Computed values

| Compound | Space group | Case | Method | Remark | Computed gap between the highest occupied and lowest unoccupied levels [eV] |
|---|---|---|---|---|---|
| beta-moly disilicide | P6222 | Fe at the Mo position (FeMo), 1 out of 9 | DFT (r2SCAN) | - | 0.000 |
| cupric molybdate-III | - | Co at the Mo position (CoMo), 1 out of 4 | DFT (r2SCAN) | not the ground state | 0.197 |
| Al5Ga2P2Sb6Si | P1 | far configuration | DFT (LDA) | - | 0.000 |
| cupric tungstate | P21/c | - | BEEF-vdW | not the ground state; doubtful: the moment doesn't fit the electron count, so bands are partly filled on this k-mesh | 0.000 |